DFT results

La$_{2}$YLuO$_{6}$ in #14
functional: DFT-PBEsol
lattice constant a: 5.810 Å
lattice constant b: 6.010 Å
lattice constant c: 10.20 Å

Hf3Co4Ge4 in Immm
functional: DFT-PBEsol
lattice constant a: 3.778 Å
lattice constant b: 6.538 Å
lattice constant c: 12.73 Å

HfTiSe$_{4}$ in #164
functional: r2SCAN+D3(BJ)
lattice constant a: 3.656 Å
lattice constant c: 24.42 Å

anti-CdI2-type Ti$_{2}$O in #164, As dopant on a Ti site, 1 out of 18
functional: DFT (r2SCAN)
lattice constant a: 2.935 Å
lattice constant c: 4.926 Å
mean distance from the doped site to its 3 nearest neighbours: 2.481 Å
change in volume per atom: 1.196 %